Calculated properties

- α-cristobalite SiO2(101) slab bearing 4.9 single silanols (≡Si-OH) per square nanometer of surface, band of the O-H stretch of hydrogen-bonded OH bonded to Si (one mode per cell) at the reacting site before the step O-Ru(C5H5)* + H2O + H2O → O-Ru(OH)* + CpH + H2O (earlier: RuCp2 binds at O-H and loses Cp as CpH), cell covering 1.6 square nanometres: GGA-PBEsol (remark: such values missed their lab check in r2SCAN+rVV10) harmonic vibrational frequency 3278 cm-1